DFT results

Compound & Space group & Method & Volume [Å³/atom] \\
\hline
Al1 As1 In1 P1 & Pmm2 & GGA-PBEsol & 24.0 \\